Computed values

Ge3SiC4 in Cm, P substituting for C (site 3 of 3), 1 in 16 | vdW-DF3-opt2 (remark: doubtful: it includes the strain energy of another functional's geometry) | energy of substitution: -0.05 eV
Ag2AlGaSTe3 in P1 | PBEsol | me*: 0.10 m_e
Y3Sc2InN6 (yttrium scandium indium nitride) in Cmmm | LDA | calculated direct gap Eg,dir: 0.429 eV
Cu3Au-type Pd3Sn, Bi_Pd defect, 1-in-24 replacement | vdW-DF2 (remark: doubtful) | energy of substitution: 1.84 eV